DFT results

Within PBE0-D3(BJ)/SMD//B3LYP-D4 with no outer waters and a literature proton hydration energy, the aqueous half-reaction [Ru(HO2)2(H2O)4]²⁺ + e⁻ ⇌ [Ru(HO2)2(H2O)4]⁺ (ligand, in any protonation state: peroxide) (remark: the same calculation in ωB97M-V/SMD missed its lab check; the method's mean absolute error on like measurements is 0.38 V; a ligand is largely a radical, so the oxidation state is only formal) is found to have a standard potential E° vs. SHE of 1.27 V.
Within PBE0-D3(BJ)/SMD//B3LYP-D4 with 12 explicit outer waters, the aqueous half-reaction [VOF4(H2O)]⁻ + H⁺ + e⁻ ⇌ [VF4(OH)(H2O)]⁻ (remark: the method's mean absolute error on like measurements is 0.19 V) is found to have a standard potential E° vs. SHE of 0.80 V.
the aqueous half-reaction [Ru(NH3)6(H2O)]⁴⁺ + e⁻ ⇌ [Ru(NH3)6]³⁺ + H2O was studied in r2SCAN-D4/SMD//B3LYP-D4 with no outer waters and a literature proton hydration energy (remark: the same calculation in ωB97M-V/SMD missed its lab check; the method's mean absolute error on like measurements is 0.26 V), where its standard potential E° vs. SHE equals 2.24 V.
the aqueous half-reaction [Ni(H2O2)(O2)(H2O)4]⁺ + e⁻ ⇌ [Ni(HO2)2(H2O)4] (ligand, in any protonation state: peroxide) was studied in ωB97M-V/SMD//B3LYP-D4 with 12 explicit outer waters (remark: the method's mean absolute error on like measurements is 0.19 V; a ligand is largely a radical, so the oxidation state is only formal), where its standard potential E° vs. SHE equals 0.61 V.
Within r2SCAN-D4/SMD//B3LYP-D4 with no outer waters and a literature proton hydration energy, [WOF₃(OH)(H₂O)]⁻ + e⁻ ⇌ [WF₃(OH)₃]²⁻ (aq) (remark: the same calculation in ωB97M-V/SMD missed its lab check; the method's mean absolute error on like measurements is 0.26 V) is found to have a standard potential E° vs. SHE of -1.80 V.
Within r2SCAN-D4/SMD//B3LYP-D4 with 12 explicit outer waters, [WO₂F₂(OH)(H₂O)]⁻ + e⁻ ⇌ [WOF₂(OH)₃]²⁻ (aq) (remark: the method's mean absolute error on like measurements is 0.30 V) is found to have a standard potential E° vs. SHE of -1.04 V.
Within PBE0-D3(BJ)/SMD//B3LYP-D4 with 12 explicit outer waters, the reduction of [WO₂F₄]²⁻ by e⁻ and H⁺ to [WOF₄(OH)]²⁻ in water (remark: the method's mean absolute error on like measurements is 0.19 V) is found to have a standard potential E° vs. SHE of -0.39 V.
the aqueous half-reaction [Ru(NH3)4(H2O)2]⁴⁺ + e⁻ ⇌ [Ru(NH3)4(H2O)2]³⁺ was studied in ωB97M-V/C-PCM//B3LYP-D4 with no outer waters and a literature proton hydration energy (remark: the same calculation in ωB97M-V/SMD missed its lab check), where its standard potential E° vs. SHE equals 3.45 V.
Within r2SCAN-D4/SMD//B3LYP-D4 with 12 explicit outer waters, the half-cell reaction [WOCl(OH)₃(H₂O)]⁻(aq) + H⁺(aq) + e⁻ ⇌ [WCl(OH)₄(H₂O)]⁻(aq) (remark: the method's mean absolute error on like measurements is 0.30 V) is found to have a standard potential E° vs. SHE of -0.95 V.
Within r2SCAN-D4/SMD//B3LYP-D4 with 12 explicit outer waters, the reduction of [TiF₅(OH)]²⁻ by e⁻ and H⁺ to [TiF₅(H₂O)]²⁻ in water (remark: the method's mean absolute error on like measurements is 0.30 V) is found to have a standard potential E° vs. SHE of -0.79 V.
Within ωB97M-V/C-PCM//B3LYP-D4 with no outer waters and a literature proton hydration energy, the aqueous [TiF(OH)₃(H₂O)₂]⁰/⁻ redox couple (remark: the same calculation in ωB97M-V/SMD missed its lab check) is found to have a standard potential E° vs. SHE of -1.03 V.
the aqueous half-reaction [TiOF(H2O)4]⁺ + e⁻ ⇌ [TiF(OH)2(H2O)3] was studied in PBE0-D3(BJ)/SMD//B3LYP-D4 with 12 explicit outer waters (remark: the method's mean absolute error on like measurements is 0.19 V), where its standard potential E° vs. SHE equals -0.38 V.
Within PBE0-D3(BJ)/SMD//B3LYP-D4 with 12 explicit outer waters, the aqueous [WOF(OH)₂(H₂O)₂]/[WF(OH)₄(H₂O)]⁻ redox couple (remark: the method's mean absolute error on like measurements is 0.19 V) is found to have a standard potential E° vs. SHE of -1.23 V.
Within r2SCAN-D4/SMD//B3LYP-D4 with no outer waters, the one-electron, one-H⁺ reduction of [TiCl(OH)₃(H₂O)₂] to [TiCl(OH)₂(H₂O)₃] in aqueous solution (remark: the same calculation in ωB97M-V/SMD missed its lab check; the method's mean absolute error on like measurements is 0.26 V) is found to have a standard potential E° vs. SHE of -0.79 V.
Within LC-ωPBE-D3(BJ)/SMD//B3LYP-D4 with no outer waters, the one-electron, one-H⁺ reduction of [WO₂F₂(H₂O)₂] to [WOF₂(OH)(H₂O)₂] in aqueous solution (remark: the same calculation in ωB97M-V/SMD missed its lab check; the method's mean absolute error on like measurements is 0.44 V) is found to have a standard potential E° vs. SHE of -0.35 V.
the aqueous half-reaction [WOF4(H2O)] + e⁻ ⇌ [WOF4(H2O)]⁻ was studied in ωB97M-V/SMD//B3LYP-D4 with no outer waters and a literature proton hydration energy (remark: this method missed its lab check; the method's mean absolute error on like measurements is 0.49 V), where its standard potential E° vs. SHE equals 0.15 V.
Within PBE0-D3(BJ)/SMD//B3LYP-D4 with no outer waters, the reduction of [TiOF₃(OH)]²⁻ by e⁻ and H⁺ to [TiF₃(OH)₂]²⁻ in water (remark: the same calculation in ωB97M-V/SMD missed its lab check; the method's mean absolute error on like measurements is 0.38 V) is found to have a standard potential E° vs. SHE of -0.78 V.
Within r2SCAN-D4/SMD//B3LYP-D4 with 12 explicit outer waters, the aqueous half-reaction [GeCl3(OH)2]⁻ + 2 H⁺ + 2 e⁻ ⇌ [GeCl3]⁻ + 2 H2O (remark: the method's mean absolute error on like measurements is 0.30 V) is found to have a standard potential E° vs. SHE of -0.08 V.
Within ωB97M-V/SMD//B3LYP-D4 with 12 explicit outer waters, [WO₂Cl₂(OH)(H₂O)]⁻ + e⁻ ⇌ [WOCl₂(OH)₃]²⁻ (aq) (remark: the method's mean absolute error on like measurements is 0.19 V) is found to have a standard potential E° vs. SHE of -0.50 V.
the aqueous half-reaction [WO2Cl(OH)2(H2O)]⁻ + e⁻ ⇌ [WOCl(OH)4]²⁻ was studied in PBE0-D3(BJ)/SMD//B3LYP-D4 with 12 explicit outer waters (remark: the method's mean absolute error on like measurements is 0.19 V), where its standard potential E° vs. SHE equals -0.92 V.
the cathodic half-reaction [TeO₂F₄]²⁻ + 2 H⁺ + 2 e⁻ → [TeOF₄]²⁻ + H₂O in aqueous medium was studied in r2SCAN-D4/SMD//B3LYP-D4 with 12 explicit outer waters (remark: the method's mean absolute error on like measurements is 0.30 V), where its standard potential E° vs. SHE equals 1.08 V.
the [Co(C₃H₄N₂)(H₂O)₅]³⁺/[Co(C₃H₄N₂)(H₂O)₅]²⁺ redox couple in water (ligand, in any protonation state: imidazole) was studied in ωB97M-V/C-PCM//B3LYP-D4 with no outer waters and a literature proton hydration energy (remark: the same calculation in ωB97M-V/SMD missed its lab check; a species may have a lower form), where its standard potential E° vs. SHE equals 3.06 V.